Compound	Space group	Case	Theory	Remark	Minimum distance from Ba to its nearest neighbors [Å]
orthorhombic Ba$_2$Sc$_2$O$_5$	Pbam, No. 55	pressure: 8 GPa	HSE06	doubtful: two programs disagree under PBEsol	2.634